Simulation summary

According to N12, a neutral vacancy on the N sublattice (V_N) in Ni3PdN in C2/m (30-atom cell) has a density of states within about 0.4 eV of the Fermi level of 1.303 states/eV per atom. At the HSE06+D3(BJ) level, neutral interstitial Cu (Cu_i) in copper(I) telluride (Cu2Te) in C2/m (24-atom cell) shows a density of states within about 0.4 eV of the Fermi level of 0.151 states/eV per atom. According to DFT (PBEsol), substitutional Hf on the Ti site (Hf_Ti) (site 3 of 3) in TaTi3CrC5 in R3m (1 in 12) (remark: doubtful: the cells may differ in a second way, such as a distortion that only some of them made, so their differences needn't come from the stated change) has a density of states within about 0.4 eV of the Fermi level of 0.324 states/eV per atom, a net spin moment of the cell of 0.000 μB and a largest spin moment on one atom of 0.000 μB. According to SOGGA, Sb substituting for Co in Co2C in Pnnm (1 in 16) has a density of states within about 0.4 eV of the Fermi level of 0.857 states/eV per atom. At the AM05 level, CrW4VN6 in P3m1 shows a density of states within about 0.4 eV of the Fermi level of 0.545 states/eV per atom. At the DFT (PBEsol) level, a neutral Ag-on-Te antisite (Ag_Te) (site 2 of 2) in BiAg5Te6 in C2/m (36-atom cell) shows a density of states within about 0.4 eV of the Fermi level of 0.471 states/eV per atom. According to SCAN+rVV10, Na substituting for Zr in ZrSi2 in C2/c (1 in 10) has a density of states within about 0.4 eV of the Fermi level of 0.206 states/eV per atom. According to WC, PtCo2FeN in P4/mmm has a density of states within about 0.4 eV of the Fermi level of 0.921 states/eV per atom, a spin polarisation near the Fermi level of -60.19 % and a largest spin moment on one atom of 2.710 μB. According to BEEF-vdW, substitutional Hf on the Ti site (Hf_Ti) in CuCo3TaTi in R3m (1 in 4) has a density of states within about 0.4 eV of the Fermi level of 1.331 states/eV per atom. At the OFR2 level, a neutral Ta vacancy (site 1 of 4) in Ta4NbMoC3 in P3m1 (36-atom cell) shows a density of states within about 0.4 eV of the Fermi level of 0.389 states/eV per atom. At the r2SCAN meta-GGA level, a neutral Y-on-Pt antisite in YRhPt in Imma (36-atom cell) shows a density of states within about 0.4 eV of the Fermi level of 0.681 states/eV per atom. At the r2SCAN meta-GGA level, substitutional Zn on the Cu site (Zn_Cu) in Cu2GeS2Se in Imm2 (1 in 10) shows a density of states within about 0.4 eV of the Fermi level of 0.108 states/eV per atom. According to DFT-LDA, ordered ZrS0.5Se1.25Te0.25 in P3m1 has a density of states within about 0.4 eV of the Fermi level of 0.251 states/eV per atom. According to DFT-LDA, substitutional Mg on the Ca site (Mg_Ca) in Cu3CaSe3 in R-3 (1 in 4) has a density of states within about 0.4 eV of the Fermi level of 0.593 states/eV per atom. At the OFR2 level, a neutral Pt-on-Rh antisite (Pt_Rh) in Rh2PtCdO6 in Cmmm (30-atom cell) shows a density of states within about 0.4 eV of the Fermi level of 0.567 states/eV per atom. At the HSE06 hybrid DFT level, Co6WTaTi8 in I4/mmm shows a density of states within about 0.4 eV of the Fermi level of 0.700 states/eV per atom and an energy of mixing from Ti4WCo3 and Ti4TaCo3 in the P4/mmm structure of 13.60 meV/atom.